{"compound": "chalcopyrite silver gallium disulfide", "space_group": "I4̄2d, tetragonal", "method": "WC", "median ħω of optical transitions [eV]": 5.032}
{"compound": "tetragonal InTe", "space_group": "I4/mcm", "system": "+2.4% uniaxial strain along [001]", "method": "r2SCAN", "median ħω of optical transitions [eV]": 3.250, "E_strain [meV/atom]": 2.913, "tension-positive uniaxial stress [GPa]": 1.187}
{"compound": "AgGaOS", "space_group": "P1, triclinic", "system": "P1 ordering, 55% unlike pairs", "method": "evGW@r2SCAN", "remark": "doubtful: a label or description may not fit the structure that was computed", "median ħω of optical transitions [eV]": 7.807}
{"compound": "SrCu2GeS4", "space_group": "I-42m", "method": "PBEsol", "median ħω of optical transitions [eV]": 4.534}
{"compound": "Cd₄Hf₃O₁₂Sn", "space_group": "P1̄, triclinic", "system": "[001] axis strained by +3%, remaining dimensions unchanged", "method": "PBEsol", "median ħω of optical transitions [eV]": 7.096, "E_strain [meV/atom]": 9.587, "tension-positive uniaxial stress [GPa]": 8.437}
{"compound": "CuNaSe", "space_group": "Cmme, orthorhombic", "system": "under biaxial strain of +2% in the (001) plane, other dimensions fixed", "method": "HSE06+BSE", "median ħω of optical transitions [eV]": 4.475}
{"compound": "CdCu₂SiTe₄", "space_group": "C2, monoclinic", "method": "r2SCAN", "median ħω of optical transitions [eV]": 3.539, "E − E(I4̄2m ordering) [meV/atom]": 18.18}
{"compound": "rhombohedral AgBiSe2", "space_group": "R-3m", "system": "at 3 GPa", "method": "WC", "median ħω of optical transitions [eV]": 2.202}
{"compound": "Br₄CdNa₂", "space_group": "Cmmm, orthorhombic", "method": "r2SCAN", "median ħω of optical transitions [eV]": 8.835}
{"compound": "YbI₂ (ytterbium diiodide)", "space_group": "Pnnm, orthorhombic", "method": "HSE06+BSE", "median ħω of optical transitions [eV]": 6.029}
{"compound": "Ba2Y2O5", "space_group": "P21/c", "system": "on the lattice of Ba2Bi2O5", "method": "r2SCAN", "remark": "doubtful: a control may not isolate what it is meant to, or may not be quite as described", "median ħω of optical transitions [eV]": 8.052}
{"compound": "Zr2HfS2Se4", "space_group": "P3m1", "system": "+1.5% biaxial strain in the (0001) plane", "method": "rev-vdW-DF2", "median ħω of optical transitions [eV]": 2.674, "E_strain [meV/atom]": 4.494, "average of the two in-plane principal stresses (tension taken as positive) [GPa]": 2.013}
{"compound": "scheelite-type LuVO4", "space_group": "I41/a", "method": "PBEsol", "median ħω of optical transitions [eV]": 6.589}
{"compound": "BaHfPb2O6", "space_group": "F-43m", "method": "PBEsol", "median ħω of optical transitions [eV]": 6.147}
{"compound": "Al2B6N5P3", "space_group": "P3m1", "system": "+1% uniaxial strain along [1-100]", "method": "TM", "median ħω of optical transitions [eV]": 7.116}
{"compound": "KAlSiO4", "space_group": "I-4", "method": "mBJ", "median ħω of optical transitions [eV]": 16.75}
{"compound": "chalcopyrite CuGaSe2", "space_group": "I-42d", "method": "MVS", "median ħω of optical transitions [eV]": 5.637}
{"compound": "rhombohedral Ba₂BiO₆Sb", "system": "(0001) biaxial strain, ε = +1%", "method": "r2SCAN", "median ħω of optical transitions [eV]": 7.463, "E_strain [meV/atom]": 2.013, "average of the two in-plane principal stresses (tension taken as positive) [GPa]": 2.242}
{"compound": "LiAlSe₂ (lithium aluminum diselenide)", "space_group": "Fdd2, orthorhombic", "method": "TASK", "median ħω of optical transitions [eV]": 8.234}
{"compound": "NiN4H6O4", "space_group": "C2/m", "system": "at 6 GPa", "method": "GAM", "median ħω of optical transitions [eV]": 4.893}
{"compound": "O₈PbSn₃", "space_group": "Pm, monoclinic", "system": "(001) biaxial strain, ε = +2%", "method": "r2SCAN", "remark": "doubtful: two programs disagree under PBEsol", "median ħω of optical transitions [eV]": 7.242}
{"compound": "α-quartz silicon(IV) oxide", "method": "HLE17", "median ħω of optical transitions [eV]": 14.82}
{"compound": "GeO₃Si", "space_group": "Pm3̄m, cubic", "system": "keeping the GeTiO₃ lattice", "method": "PBEsol", "median ħω of optical transitions [eV]": 5.159}
{"compound": "CO (carbon monoxide)", "space_group": "Pnma, orthorhombic", "system": "pressure: 0.5 GPa", "method": "LDA", "median ħω of optical transitions [eV]": 10.22}